Simulation summary

crystal	space group	case	theory	remark	result
Ti2CTe2	I4/mmm	-	r2SCAN+rVV10	-	DOS near EF (about ±0.4 eV) 0.682 states/eV per atom
Fe6PtNi	P4/mmm	neutral Ni vacancy, 32-atom cell	DFT-PBEsol	-	DOS near EF (about ±0.4 eV) 1.029 states/eV per atom; spin polarisation of the electronic states near the Fermi level -45.93 %; M_tot per cell 67.59 Bohr magnetons; largest single-site spin moment (m_max) 2.742 Bohr magnetons
Ga3In5Ir4	P-43m	neutral H_{i}, supercell size: 48 atoms	DFT (r2SCAN)	-	DOS near EF (about ±0.4 eV) 0.443 states/eV per atom
TaNbN2	Pmm2	neutral Nb vacancy (site 1 of 2), 24-atom cell	DFT-PBEsol	-	DOS near EF (about ±0.4 eV) 0.292 states/eV per atom
body-centered cubic elemental barium	-	-	optB88-vdW	-	DOS near EF (about ±0.4 eV) 1.037 states/eV per atom
PdIrSi2	Pmn21	-	DFT-PBE	-	DOS near EF (about ±0.4 eV) 0.188 states/eV per atom
MoAlB MAB phase	Cmcm	Pb substituting for Al, 1 in 10	DFT-PBEsol	-	DOS near EF (about ±0.4 eV) 0.253 states/eV per atom
InMg5	P-62m	-	DFT (r2SCAN)	doubtful	DOS near EF (about ±0.4 eV) 0.362 states/eV per atom
NbSiC2	P63mc	Ta_{Nb} (site 2 of 2), 8.33% Ta doping	BLYP	-	DOS near EF (about ±0.4 eV) 0.418 states/eV per atom
Ti4GeSi7	C2	-	SCAN	-	DOS near EF (about ±0.4 eV) 0.338 states/eV per atom
Fe	Fm-3m	neutral Fe vacancy, 27-atom cell	DFT-PBEsol	doubtful	DOS near EF (about ±0.4 eV) 1.506 states/eV per atom; spin polarisation of the electronic states near the Fermi level 1.14 %; M_tot per cell 3.402 Bohr magnetons; largest single-site spin moment (m_max) 1.128 Bohr magnetons
FeLiP	P4/nmm	-	DFT (r2SCAN)	-	DOS near EF (about ±0.4 eV) 0.470 states/eV per atom
Si3C	P-4m2	neutral C-on-Si antisite (next to 2 C), under +1.2% of biaxial strain in the (001) plane, 32-atom cell	AM05	-	DOS near EF (about ±0.4 eV) 0.137 states/eV per atom
Ge2SiC	Pmm2	P_{C}, 25% P doping	RPBE	doubtful: the cells may differ in a second way, such as a distortion that only some of them made, so their differences needn't come from the stated change	DOS near EF (about ±0.4 eV) 0.198 states/eV per atom
GaInNSb	R3m	-	rVV10	-	DOS near EF (about ±0.4 eV) 0.248 states/eV per atom
PtIr7	Cmmm	-	DFT (LDA)	-	DOS near EF (about ±0.4 eV) 1.054 states/eV per atom